Simulation summary

Compound & Space group & Theory & Result \\
\hline
2H-vanadium(IV) telluride & - & r2SCAN+rVV10 & mean Bader charge (V) 1.12 e; mean Bader charge (Te) -0.56 e \\
ZnNbHf₂ & P4/mmm & DFT (r2SCAN) & unscreened plasma energy of free electrons 4.30 eV; least unscreened plasma energy over polarisations 3.96 eV; lowest plasmon 6.89 eV; plasmonic quality −ε1/ε2 at 633 nm 0.06; sunlight absorbed by an opaque piece 39 %; daylight through a 10 nm film 21 % \\
Ca2PdGa12 & P4/mmm & DFT (r2SCAN) & reflectance (450 nm) 63 %; reflectance (550 nm) 62 %; reflectance (633 nm) 60 %; reflectance (650 nm) 59 % \\
Pt₄Pd₂Mg & C2/m & DFT (r2SCAN) & mean interband ε2 from 800 to 2500 nm 80 \\
SnPd₉Mn₂ & P4/mmm & DFT (r2SCAN) & nearest neighbours (Mn–Pd) 2.75 Å; nearest neighbours (Pd–Pd) 2.75 Å; nearest neighbours (Pd–Sn) 2.80 Å \\
ordered K₁.₅Na₀.₅MgCl₄ & P-3m1 & r2SCAN with spin–orbit coupling & valence spin splitting 0.00 meV; valence spin splitting coefficient α 0.00 eV Å; conduction spin splitting 0.00 meV; conduction spin splitting coefficient α 0.00 eV Å \\
Pd7Au2 & P-31m & DFT (r2SCAN) & magnetisation 0.16 T; spin polarisation at Fermi level -54 % \\
La2Mn3Cu9P7 & P-6 & DFT (r2SCAN) & reflectance (450 nm) 48 %; reflectance (550 nm) 50 %; reflectance (633 nm) 50 %; reflectance (650 nm) 50 % \\